{"formula": "CsH2PO2", "sg": "Pnma, No. 62", "xc": "an optimally tuned hybrid with spin-orbit coupling", "calculated bandgap [eV]": 8.9}
{"formula": "Y2CSe", "sg": "R-3m, No. 166", "xc": "hybrid DFT (HSE06)", "calculated bandgap [eV]": 0.3}
{"formula": "LaIrO4", "sg": "P21/c", "xc": "DFT (r2SCAN)", "calculated bandgap [eV]": 0.0}
{"formula": "Sr3Ag2O6", "sg": "I4/mmm, No. 139", "xc": "hybrid DFT (HSE06)", "calculated bandgap [eV]": 0.0}
{"formula": "BiWAsO6", "sg": "Amm2, No. 38", "xc": "hybrid DFT (HSE06)", "calculated bandgap [eV]": 3.6}
{"formula": "Tl2SeBr2Cl4", "sg": "I4/m, No. 87", "xc": "HSEsol", "calculated bandgap [eV]": 2.8}
{"formula": "ZnBe3Se4", "sg": "P-43m, No. 215", "xc": "DFT (r2SCAN)", "calculated bandgap [eV]": 3.2}
{"formula": "monoclinic ScOF", "sg": "P21/c, No. 14", "xc": "an optimally tuned hybrid", "calculated bandgap [eV]": 7.5}
{"formula": "Li2CN2", "sg": "I4/mmm, No. 139", "xc": "DD-r2SCANH", "calculated bandgap [eV]": 6.6}
{"formula": "Ca3In2O6", "sg": "Pmc21", "xc": "hybrid DFT (HSE06)", "calculated bandgap [eV]": 3.8}
{"formula": "Ge5Te6", "sg": "P-3m1, No. 164", "xc": "hybrid DFT (HSE06)", "calculated bandgap [eV]": 0.0}
{"formula": "MgSb4Se7", "sg": "P-3m1, No. 164", "xc": "r2SCAN+rVV10", "calculated bandgap [eV]": 0.3}
{"formula": "HoBiO3", "sg": "R3c, No. 161", "xc": "hybrid DFT (HSE06)", "remark": "4f levels left out", "calculated bandgap [eV]": 4.3}
{"formula": "TeSe4I", "sg": "C2/m, No. 12", "xc": "vdW-DF-cx", "calculated bandgap [eV]": 0.0}
{"formula": "Ca4Ta2O9", "sg": "P-3c1, No. 165", "xc": "hybrid DFT (HSE06)", "calculated bandgap [eV]": 6.3}
{"formula": "Mn3CrSe6", "sg": "R-3", "xc": "hybrid DFT (HSE06)", "calculated bandgap [eV]": 0.0}